Computed values

PBE gives LiBeB2N3 (C2, #5) an E_f of -1.07 eV per atom. r²SCAN+rVV10 gives Cs2TeO3 (P-3) a dn_avg/dP of 23.96 10⁻³ per GPa, a maximum stress-optic coefficient of 10.32 per TPa, a highest AO figure of merit for longitudinal acoustic waves of 20.4 10⁻¹⁵ s³/kg and a maximum Brillouin figure of merit n⁷p²/(ρv) of 181 10⁻⁹ m² s/kg. r²SCAN with spin-orbit coupling predicts that NaPbSbS3 (Cm) has a r²SCAN single-axis weight of the spin polarisation at the bottom of the conduction band of 60 %, a spin splitting at the bottom of the conduction band with the r2SCAN meta-GGA of 43 meV, a VBM spin splitting (r2SCAN) of 31 meV, an α_R (CBM, r2SCAN) of 0.81 eV Å and a valence-band-edge valley splitting calculated with r²SCAN of 0.000 meV. PBE predicts that LiMg2N (lithium magnesium nitride) (P6_3/mmc, #194) has a V/N of 16.1 Å³ per atom. r2SCAN predicts that Rb3CuTiO4 (rubidium copper titanium oxide) (C2/m, #12) has an E_f of -2.06 eV per atom. r2SCAN gives the Ca-Hg compound Ca2Hg (Pnma, #62) a mass density of 4.98 g/cm3, an energy relative to competing phases of -13 meV atom⁻¹, a cohesive energy per atom of 1.99 eV per atom and an electronic DOS g(E_F) of 0.80 per eV per atom. PBEsol predicts that the Zr-Ru-Cu compound Zr4RuCu (I422, #97) has a mass density of 7.83 g/cm3 and an electronic DOS g(E_F) of 1.13 per eV per atom. phonons alone in r²SCAN, at 300 K predicts that Mg2Rh4TlGe (magnesium rhodium thallium germanide) (P4/mmm, #123) has a mean free path of conduction electrons at 300 K with the r2SCAN meta-GGA of 38.7 nm. r2SCAN gives NiAuSb2 (nickel gold antimonide) (P-3m1, #164) a planar-surface α_s of 32 %, a Q_LSP (−ε′/ε″) at 350 nm of 0.59, a spectral reflectance at 350 nm of 59 %, a luminous transmittance in daylight (10 nm film) of 20 % and a reflectivity difference ΔR between polarisations at λ = 350 nm of 7 points. r2SCAN gives LaCoSi2 (lanthanum cobalt silicide) (Cmcm, #63) a magnetization M of 0.00 μB/atom. r²SCAN+rVV10 gives Sb2SeI (P-3m1, #164) a V/N of 32.8 Å³ per atom. r²SCAN+rVV10 predicts that RbB2F7 (P-1, #2) (remark: without LO-TO splitting) has a highest-frequency Γ mode without LO–TO splitting of 1311 cm^-1. PET-OMAD, anharmonic (SCPH) (on a structure that the potential relaxed and DFT didn't) predicts that KF3 (potassium fluoride) (Pnnm, #58) (temperature: 300) has a lowest static phonon frequency in the supercell at 300 K (SCPH, machine-learned potential) of 15 cm^-1, a lowest cell-doubling ω_static (SCPH, 300 K, MLIP) of 15 cm^-1, a static-limit frequency of the softest q = 0 optical phonon (if polar) at 300 K from SCPH with a machine-learned force field of 42 cm^-1, a lattice anharmonicity σ from SCPH calculations at 300 K with a machine-learned force field of 0.49 and a vibrational free energy at 300 K from SCPH with a machine-learned potential of -22.3 meV atom⁻¹. PBE predicts that HfTiGa2 (P4/mmm) has a magnetization M of 0.00 μB/atom. r2SCAN gives the Rb-Au-Sn compound Rb4Au7Sn2 (R-3m, #166) a calculated band gap of 0.00 eV. r2SCAN gives HfSiS (P4/nmm, #129) a mass density of 7.94 g/cm3, an energy relative to competing phases of -74 meV atom⁻¹, a cohesive energy per atom of 5.92 eV per atom and an electronic DOS g(E_F) of 0.12 per eV per atom. r2SCAN predicts that Si-III has a magnetization M of 0.00 μB/atom. rev-vdW-DF2 predicts that MgI2·2H2O (C2/m, #12) has a magnetization M of 0.00 μB/atom. r2SCAN gives SrTiTeO6 (P312) a highest Γ-point phonon frequency without LO–TO splitting of 696 cm^-1, a position of the strongest Raman peak between 120 and 400 cm⁻¹ of 316 cm^-1, a Raman efficiency of the most intense line between 120 and 400 cm⁻¹ of 47.0 10⁻⁹ per cm and steradian, a total Raman dS/dΩ (non-LO modes, 120–400 cm⁻¹) of 137.9 10⁻⁹ per cm and steradian and an integrated intensity of the strongest Raman peak between 120 and 400 cm⁻¹ relative to the whole spectrum of 6 %. r2SCAN gives ThOs3C (thorium osmium carbide) (Pm-3m, #221) a V/N of 15.3 Å³ per atom. at 0 K, r²SCAN+rVV10 predicts that Na2ZnGeSe4 (I-4) has a largest linear electro-optic coefficient at constant strain of 3.71 pm/V, a clamped n³r along the optimal direction of 43.7 pm/V and a largest clamped electro-optic figure of merit n³r/ε with ε along the field of 4.94 pm/V. r2SCAN predicts that MgHgPO4 (P-1) has a magnetization M of 0.00 μB/atom. PBEsol, fully quasi-harmonic gives LiTi3N4 (lithium titanium nitride) (Cmmm, #65) a PBEsol orientation-averaged coefficient of linear thermal expansion α at 300 K in the full quasiharmonic approximation of 10.0 ppm/K. LDA gives RhIr3B (rhodium iridium boride) (P3m1, #156) (compare: mixture) a volume V calculated within the local density approximation (LDA) of 12.30 Å³ per atom and a formation energy in the local density approximation of -0.103 eV per atom.